Simulation summary

formula & space group & case & theory & result \\
\hline
stannite Ag$_2$ZnSnS$_4$ & - & under biaxial strain of -0.75% in the (110) plane & PET-MAD-S 1.6 (machine-learned potential) & volume 23 A^3/atom \\
TaVN$_2$ & Amm2, No. 38 & under biaxial strain of -0.8% in the (001) plane & PET-OMat-S (machine-learned potential) & E(ε) − E(0) 3.201 meV atom⁻¹; average in-plane normal stress (+ tensile, − compressive) -6.626 GPa \\